r2SCAN+rVV10 run on CoAg4S3 [Cc] finished: maximum local magnetic moment = 2.24 μB, saturation magnetization = 0.00 T, E(lowest non-FM order) − E(FM) = -54 meV per magnetic atom
r²SCAN run on Al18GaCu5La6 [P4mm] finished: calculated density = 4.78 g/cm³, E_hull (compound itself excluded from the hull) = 8 meV atom⁻¹, E_coh = 4.20 eV atom⁻¹, total density of states (TDOS) at E_F = 0.23 per eV per atom